Calculated properties

compound & space group & case & functional & result \\
\hline
LiBiO₂ & R3̄m, no. 166 & - & BLYP & directionally averaged hole effective mass (harmonic mean) 1.263 m0 \\
YSc2In2N5 & Cm & -3% biaxial strain in the (001) plane, other dimensions held & DFT-PBE & calculated energy gap 1.1 eV \\
YH₂F & P4/mmm, no. 123 & under 3 GPa & DFT-PBE & volume 19 Å³ per atom \\
Cs₄SnGeCl₁₂ & R3̄m, no. 166 & - & PET-OMat-S (machine-learned potential) & C44 4.20 GPa; νH 0.280; longitudinal sound velocity vl (polycrystalline) 2.190 km/s; transverse wave speed cT in a polycrystalline solid 1.211 km/s; ΘD (elastic) 124.3 K \\